HSE06 gives Cd4Te3O in P-43m (remark: doubtful: it includes the strain energy of another functional's geometry) a mixing enthalpy with respect to F-43m CdTe and F-43m CdO of 124.7 meV atom⁻¹.